compound	symmetry	method	rms vibrational amplitude of Ta in the a direction at 298 K [Å]	root-mean-square displacement of tantalum atoms along b at 298 K [Å]	square root of the c-axis mean-square displacement (MSD) of Ta at 298 K [Å]	rms vibrational amplitude of O in the a direction at 298 K [Å]	root-mean-square displacement of oxygen atoms along b at 298 K [Å]	square root of the c-axis mean-square displacement (MSD) of O at 298 K [Å]
Sr2FeTaO6	P21/c	r²SCAN+U	0.053	0.054	0.053	0.088	0.094	0.089